Calculated properties

the gas-phase reaction Cu(NEtMe) → CuH + MeN=CHMe | ωB97M(2)//PBE0-D3(BJ) (remark: not checked against measurements) | activation enthalpy at 298 K (one step): 134.0 kJ/mol
the gas-phase reaction Hf(CH3)2Cp2 + Si(OH)(OSiH3)3 → Hf(OSi(OSiH3)3)(CH3)Cp2 + CH4, second reactant: a molecular model of a lone silanol; surface modeled: silica | PBE0-D3(BJ)//ωB97X-D3(BJ) (remark: not checked against measurements) | activation enthalpy at 298 K (from separated reactants, singlet path): -3.3 kJ/mol
gas-phase reaction Se(nPr)2 → SeH(nPr) + propene | r²SCAN-D4//PBE0-D3(BJ) (remark: not checked against measurements) | activation enthalpy at 298 K (one step): 249.3 kJ/mol
gas-phase reaction Hf(CH3O)3Cp + Si(NH2)4 → Hf(NHSi(NH2)3)(CH3O)3 + CpH, second reactant: a molecular model of an amino group; surface modeled: silicon nitride | r²SCAN-D4//ωB97X-D3(BJ) (remark: not checked against measurements; another of the model's groups binds in the highest saddle, which may lie too low) | activation enthalpy at 298 K (from separated reactants, singlet path): 36.6 kJ/mol